Calculated properties

SiSn (Pmma), +3.6% isotropic strain within the (001) plane by DFT (PBEsol) -> E_strain 17.51 meV atom⁻¹, mean in-plane stress σ_∥ (positive = tensile) 2.971 GPa
GaN, shear strain of +2.25% between the [1-100] and [11-20] directions by r2SCAN meta-GGA -> E_strain 2.066 meV atom⁻¹, shear stress 2.591 GPa